PBEsol gives TaVN₂ (P31m, #157) a volume of 10 Å³/atom.

MACE-MPA-0 (machine-learned potential) predicts that BaSr₂CaPd (P4/mmm, #123) has a volume of 44 Å³/atom.